DFT results

According to vdW-DF-C09, Mg4ZnCd3S8 in P1 (remark: doubtful: it includes the strain energy of another functional's geometry) has an energy relative to the composition-weighted average of MgCdS2 and MgZnS2 in their Cm forms of 1.662 meV atom⁻¹.